Computed values

DFT-HSE06 run on Cu₉ZnGa₂ (P4/mmm), neutral Zn-on-Cu antisite (Zn_Cu) (site 3 of 4), cell size N_atoms = 48 finished: average DOS within approximately ±0.4 eV of the Fermi level = 0.210 states/eV per atom
HSE12s run on Ca₂ZnSn (P4/mmm) finished: average DOS within approximately ±0.4 eV of the Fermi level = 0.339 states/eV per atom
optB88-vdW run on W₂IrCo (P4/mmm) finished: average DOS within approximately ±0.4 eV of the Fermi level = 0.607 states/eV per atom
DFT-PBEsol run on HfRuCo4 (F-43m) finished: average DOS within approximately ±0.4 eV of the Fermi level = 1.287 states/eV per atom, spin polarisation near the Fermi level = -46.14 %, max. atomic spin moment m_s = 1.428 μ_B
MS-PBEl run on r-TiAl₂, Ag substituting for Ti (Ag_Ti), substituted fraction x = 1/8 finished: average DOS within approximately ±0.4 eV of the Fermi level = 0.430 states/eV per atom
DFT-HSE06 run on LaIrPtGa₂ (Cmme), Ge substituting for Ga (Ge_Ga) (5-fold site), substituted fraction x = 1/12 finished: average DOS within approximately ±0.4 eV of the Fermi level = 0.423 states/eV per atom
DFT-HSE06 run on PtNi3Ge4 (Pm) finished: average DOS within approximately ±0.4 eV of the Fermi level = 0.228 states/eV per atom, Voigt–Reuss–Hill shear modulus = 74.94 GPa, Hill Young's modulus E_H = 193.6 GPa, Hill-averaged Poisson ratio = 0.292
DFT-HSE06 run on Pd4Cu3Sn2 (C2/m), neutral Sn vacancy, 36-atom cell finished: average DOS within approximately ±0.4 eV of the Fermi level = 0.252 states/eV per atom